1. interstitial sulfur embedded within a suspended 2H-phase WS2 monolayer subjected to 2% equibiaxial compression: dielectric-dependent range-separated hybrid r2SCAN (remark: the same atoms are lower as another defect; such values missed their lab check) transition level ε(+/0) measured from the VBM 0.91 eV, donor ionization energy (+/0) 2.22 eV, ε(+1/0) vs. vacuum -5.45 eV, acceptor ionization energy (0/-) 2.37 eV, transition level ε(0/-) measured down from the CBM 0.75 eV, ε(0/-1) vs. vacuum -3.99 eV
2. Sb interstitial in a-Si3N4, averaged over cells with only the lowest-energy site of each counted: DD-PBE0 on r2SCAN geometries (remark: not checked against measurements; a learned potential made the glass; the guest binds to a flaw of the glass in some cells) transition level ε(3+/+) measured from the VBM 1.84 eV, transition level ε(+/0) measured from the VBM 2.66 eV, acceptor ionization energy (0/-) 2.85 eV
3. C-type yttrium sesquioxide, Sb-for-Y substitution, Wyckoff 8a site, 6-fold coordinated by O, mean neighbour distance 2.28 Å: DD-RSH-CAM (remark: the host's gap may be too wide) transition level ε(2+/0) measured from the VBM 4.30 eV, transition level ε(2+/0) measured down from the CBM 2.78 eV, transition level ε(0/2-) measured from the VBM 5.63 eV, transition level ε(0/2-) measured down from the CBM 1.45 eV
4. hafnium zirconate in P-1, C-for-O substitution, ordered alloy, Wyckoff position 2i with 1 Hf, 2 Zr and 1 O neighbors at an average distance of 2.20 Å: DFT-HSE06 (remark: the host's gap may be too narrow) transition level ε(4+/3+) measured from the VBM 2.49 eV, transition level ε(4+/3+) measured down from the CBM 2.95 eV